| crystal | space group | case | theory | remark | result |
|---|---|---|---|---|---|
| RhSr4 | #64 | - | r2SCAN meta-GGA | - | Drude plasma energy 2.6 eV; rms Fermi velocity √⟨v_F²⟩ 0.41 ×10⁶ m/s; logarithmic average phonon frequency ω_log 7.9 meV; Allen–Dynes root-mean-square phonon frequency ω2 9.6 meV; EPC constant λ × second moment of the phonon energy ⟨ω²⟩ 11 meV²; λ-weighted median phonon energy 8.5 meV |
| RuZrCaO6 | #163 | at 300 K | r2SCAN meta-GGA | - | a-axis lattice thermal conductivity 3.1 W m-1 K-1; LTC along the b-axis 3.1 W m-1 K-1; lattice thermal conductivity along the c axis 2.1 W m-1 K-1 |
| Cu2ZnGeSe2S2 | Pmn21 | electrons | r2SCAN + spin-orbit coupling | The undoped crystal's own electrons and holes change the coefficient by 10 μV/K or more up to 10¹⁸ per cm³ at 900 K, and the second set's often at heavier doping and lower temperature too. Those values hang on the gap, and on giving electrons and holes the same relaxation time. r2SCAN usually makes a gap too narrow. HSE06 gives these bands a gap of 1.45 eV | 600 K Seebeck coefficient when doped to 1e+18 carriers per cubic centimeter -354 μV K⁻¹; 600 K Seebeck coefficient when doped to 1e+19 carriers per cubic centimeter -184 μV K⁻¹; 600 K Seebeck coefficient when doped to 1e+20 carriers per cubic centimeter -116 μV K⁻¹ |
| NiIn2SnO6 | R3 | - | r2SCAN+U | - | u_rms,∥c(Ni, 298 K) 0.071 Å; root mean square atomic displacement (Ni, ⊥ c, 298 K) 0.065 Å; u_rms,∥c(In, 298 K) 0.069 Å; root mean square atomic displacement (In, ⊥ c, 298 K) 0.062 Å; u_rms,∥c(Sn, 298 K) 0.061 Å; root mean square atomic displacement (Sn, ⊥ c, 298 K) 0.057 Å |
| AlSrSiH | #156 | - | r2SCAN meta-GGA | - | maximum phonon frequency 1368 cm-1; frequency of the uppermost LO branch as q → 0 1356 cm-1; arithmetic mean of the phonon frequencies 415 cm-1; TD derived from the average phonon frequency 797 K; maximum phonon gap 398 cm-1; vibrational zero-point energy 77.2 meV atom⁻¹ |
| ZnTmCsTe3 | #63 | - | r2SCAN+rVV10 | - | maximum phonon frequency 200 cm-1; frequency of the uppermost LO branch as q → 0 200 cm-1; arithmetic mean of the phonon frequencies 96 cm-1; TD derived from the average phonon frequency 185 K; maximum phonon gap 0 cm-1; vibrational zero-point energy 17.9 meV atom⁻¹ |
| AlTlF4 | #140 | p-type carriers | HSE06 + spin-orbit coupling | - | maximum S²σ/τ at 300 K 28 ×10¹⁰ W/(m K² s); maximum S²σ/τ at 600 K 49 ×10¹⁰ W/(m K² s); maximum S²σ/τ at 900 K 57 ×10¹⁰ W/(m K² s) |
| GaSc2F9 | #164 | p-type carriers | r2SCAN + spin-orbit coupling | - | maximum S²σ/τ at 300 K 34 ×10¹⁰ W/(m K² s); maximum S²σ/τ at 600 K 46 ×10¹⁰ W/(m K² s); maximum S²σ/τ at 900 K 51 ×10¹⁰ W/(m K² s) |